DFT results

Calculations on LiGeTaO5 [C2/c, no. 15] with r2SCAN meta-GGA yield an electrons per atom (filled shells, Ge 4s) of 0.5, a band centre from the valence band top (filled shells, Ge 4s) of -7.17 eV, an electrons per atom (filled shells, Ge 4p) of 0.9, a band centre from the valence band top (filled shells, Ge 4p) of -4.02 eV, an electrons per atom (filled shells, Ta 5d) of 2.3 and a band centre from the valence band top (filled shells, Ta 5d) of -3.66 eV.

With r2SCAN meta-GGA, we obtain for ScRhCuZn [F-43m, no. 216] an electrons per atom (filled shells, Zn 3d) of 10 and a band centre from the Fermi level (filled shells, Zn 3d) of -7.24 eV.

Calculations on CaIrAsO6 [P-31c, no. 163] with r2SCAN meta-GGA yield an electrons per atom (filled shells, O 2p) of 4.9 and a band centre from the valence band top (filled shells, O 2p) of -4.15 eV.

With r2SCAN+rVV10, we obtain for CsNdCdTe3 [Cmcm] an electrons per atom (filled shells, Cs 5p) of 6.0, a band centre from the valence band top (filled shells, Cs 5p) of -8.39 eV, an electrons per atom (filled shells, Nd 5d) of 1.9, an electrons per atom (filled shells, Cd 4d) of 10, a band centre from the valence band top (filled shells, Cd 4d) of -8.47 eV and an electrons per atom (filled shells, Te 5s) of 1.8.

With r2SCAN+rVV10, we obtain for C12H14AgF6N6Sb [C2/c] an electrons per atom (filled shells, Ag 4d) of 9.8, a band centre from the valence band top (filled shells, Ag 4d) of -2.82 eV, an electrons per atom (filled shells, Sb 5s) of 0.6, a band centre from the valence band top (filled shells, Sb 5s) of -10.43 eV, an electrons per atom (filled shells, Sb 5p) of 0.8 and a band centre from the valence band top (filled shells, Sb 5p) of -7.31 eV.

With r2SCAN meta-GGA, we obtain for TbHSe [P-6m2, no. 187] an electrons per atom (filled shells, Tb 5d) of 2.0, an electrons per atom (filled shells, H 1s) of 1.2, a band centre from the valence band top (filled shells, H 1s) of -3.23 eV, an electrons per atom (filled shells, Se 4p) of 4.6 and a band centre from the valence band top (filled shells, Se 4p) of -2.47 eV.

Calculations on Y7Au2Te2 [Imm2] with r2SCAN meta-GGA yield an electrons per atom (filled shells, Y 4d) of 2.1, a band centre from the Fermi level (filled shells, Y 4d) of -1.87 eV, an electrons per atom (filled shells, Au 5d) of 9.5, a band centre from the Fermi level (filled shells, Au 5d) of -5.23 eV, an electrons per atom (filled shells, Te 5s) of 1.6 and a band centre from the Fermi level (filled shells, Te 5s) of -12.54 eV.

Calculations on C6H14S2Te [P-1, no. 2] with r2SCAN+rVV10 yield an electrons per atom (filled shells, C 2p) of 3.3, a band centre from the valence band top (filled shells, C 2p) of -4.93 eV, an electrons per atom (filled shells, H 1s) of 0.7, a band centre from the valence band top (filled shells, H 1s) of -4.69 eV, an electrons per atom (filled shells, Te 5s) of 1.9 and a band centre from the valence band top (filled shells, Te 5s) of -10.02 eV.